Within MACE-MPA-0 (machine-learned potential), orthorhombic intermetallic Pt5Zn (Cmmm) is found to have an isotropic shear modulus μ (Hill approximation) of 66.71 GPa, an E_Hill of 182.1 GPa, a ν (Hill average) of 0.365, a longitudinal sound velocity vl (polycrystalline) of 4.078 km s⁻¹, a S-wave velocity of the polycrystalline material of 1.881 km s⁻¹ and a Debye temperature (elastic) of 254.2 K. La3Zn2Si (P4/mmm) was studied in r²SCAN, where its density of states within about 0.2 eV of the Fermi energy equals 1.014 states/eV per atom, its directionally averaged bare plasma frequency equals 3.659 eV, its free-carrier plasma energy in the ab plane equals 4.080 eV, its bare c-axis plasma frequency ωp,c equals 2.622 eV, its direction-averaged ρλ equals 13.98 10⁻¹⁶ Ω m² and its basal-plane ρλ equals 10.98 10⁻¹⁶ Ω m². CGe2Pb3Si2 (Cm) was studied in r²SCAN, where its volume per atom equals 25 A^3/atom. Cd2Al2Se5 (P-3m1) (on the lattice of Mg2Al2Se5) was studied in HSE06+D3, where its theoretical minimum direct energy gap equals 1.527 eV.